First-principles data

- AgCo2NiF8 (0 1 0) surface [Cmmm, orthorhombic], 10.2 Å film: DFT (r2SCAN) (remark: not the ground state) work function φ 6.55 eV
- CuSn2 [Fm-3m, cubic], Ga replacing Sn, 1 in 16: DFT (PBEsol) (remark: doubtful) substitutional energy 0.03 eV
- BaMnAs2O8 (1 0 0) surface [C2/m, monoclinic], 4.0 Å film: HISS (remark: not the ground state) largest on-site spin moment 2.338 μB
- Ti2SnN (11-20) surface [P63/mmc, hexagonal], 7.8 Å film: DFT (PBEsol) surface energy per unit area 1.74 J/m^2
- Ca2Ir2Ga [Immm]: TM (remark: doubtful: it includes the strain energy of another functional's geometry) formation energy from the elements -0.44 eV/atom
- Sr2MnSi2O7 melilite, neutral Cu interstitial, 48-atom cell, from the pure elements: DFT (PBEsol) formation energy 2.80 eV
- ScOI, S substituting for O (site 2 of 2) in a sheet, 1 in 8: DFT (r2SCAN) lattice parameter along the a axis 4.004 angstrom, b 7.317 angstrom, thickness d from the bottommost to the topmost atom 6.473 angstrom, mean dopant–neighbour distance over the 4 closest atoms 2.404 angstrom, change in the in-plane area per atom 4.838 %
- FrPbF3 [R3c, rhombohedral], neutral F vacancy, 30-atom cell: hybrid DFT (HSE06) calculated largest gap near E_F 2.111 eV, calculated electronic gap between occupied and empty levels 1.055 eV, total spin magnetic moment of the cell 1 μB, largest on-site spin moment 0.255 μB
- RuIrPd (11-20) surface [P3m1, trigonal], 5.4 Å film: DFT (r2SCAN) surface energy per unit area 2.70 J/m^2
- NiCu5 (1 0 0) surface [C2/m, monoclinic], 3.8 Å film: DFT (LDA) (remark: doubtful: it includes the strain energy of another functional's geometry) surface energy per unit area 2.61 J/m^2
- Mg6Rh2Pd [P-3m1, trigonal], Ag replacing Mg (next to 3 Mg, 1 Pd and 3 Rh), 1 in 24: DFT (r2SCAN) substitutional energy 0.53 eV
- IrCo2Pt (11-20) surface [R-3m, rhombohedral], 6.6 Å film: hybrid DFT (HSE06) density of states within about 0.2 eV of the Fermi energy 0.276 states/eV per atom, near-E_F spin polarization 9.41 %, largest on-site spin moment 2.458 μB
- Sr3SiCl2 [C2/m], Te substituting for Cl, 1 in 10: DFT (PBEsol) calculated electronic gap between occupied and empty levels 0.000 eV
- W2IrPt [P4/mmm, tetragonal]: optPBE-vdW density of states within about 0.4 eV of the Fermi energy 0.658 states/eV per atom
- Pd3Te2 [Cmcm, orthorhombic], Cd replacing Pd (9-fold site), 16.7% Cd: DFT (PBEsol) density of states within about 0.4 eV of the Fermi energy 0.482 states/eV per atom
- Sr2AuCu3Sn4 [P-4m2, tetragonal], neutral Sr vacancy, 30-atom cell, from the pure elements: DFT (PBEsol) formation energy 3.37 eV
- ordered In0.5Ga0.5S (0 1 0) surface [P21/m, monoclinic], 9.2 Å film: vdW-DF3-opt1 CBM depth below vacuum 3.74 eV
- CoCuInBi [Pmc21]: DFT (r2SCAN) density of states within about 0.2 eV of the Fermi energy 0.679 states/eV per atom
- La5AgIn4 [P4/mmm], (110) surface, 10.4 Å film: hybrid DFT (HSE06) (remark: doubtful: it includes the strain energy of another functional's geometry) surface energy per unit area 0.76 J/m^2
- Fr2BiF6 [P-3m1, trigonal]: DFT (PBEsol) formation energy from the elements -2.42 eV/atom
- Li2ScSbS4 [P2/m, monoclinic]: DFT (r2SCAN) volume per atom 19.3 Å³/atom
- Rb2P3 [Fmmm, orthorhombic], neutral P vacancy (site 1 of 2), 30-atom cell: DFT (PBEsol) total spin magnetic moment of the cell 1 μB, largest on-site spin moment 0.129 μB
- Ti2RuCoSi2 [Pmn21, orthorhombic]: r2SCAN+rVV10 volume per atom 13.6 Å³/atom
- MgZrSe2 (11-20) surface [P63/mmc, hexagonal], 9.3 Å film: SG4 work function φ 3.51 eV
- Rb2In2PoTe [P-1, triclinic]: hybrid DFT (HSE06) (remark: doubtful: it includes the strain energy of another functional's geometry) ΔH_mix relative to RbInPo (Cmcm) and RbInTe (Cmcm) 1.776 meV per atom
- Lu2VBiO8 [I-4, tetragonal]: DFT (PBEsol) (remark: doubtful) conduction-band effective mass 4.25 mₑ
- PdAgF4, (100)-oriented slab, about 11 Å thick ({110} on the underlying tetragonal axes), with Br for the outermost F: HSE03 work function φ 5.79 eV
- RuIr4Co3 (1 1 0) surface [P4/mmm, tetragonal], 3.7 Å film: DFT (PBEsol) total magnetic moment per atom 0.52 μB/atom
- RhAsP (0 0 1) surface [P21/c, monoclinic], 5.5 Å film: DFT (r2SCAN) work function φ 4.99 eV
- ordered In0.75Ga0.25Te0.5Se0.5 [Pm, monoclinic], 2D sheet, 2 layers: HSE06+D3 calculated smallest direct gap 1.553 eV
- SrInBi2 [P4/mmm, tetragonal], neutral In vacancy, 32-atom cell: MS-PBEl density of states within about 0.4 eV of the Fermi energy 0.484 states/eV per atom
- InSiCN [P3m1, trigonal]: DFT (PBEsol) elastic stiffness constant C44 72.98 GPa, Poisson's ratio (Voigt–Reuss–Hill average) 0.259, v_L (polycrystal) 7.377 km/s, polycrystalline shear wave velocity 4.209 km/s, θ_D from the mean sound velocity 599.3 K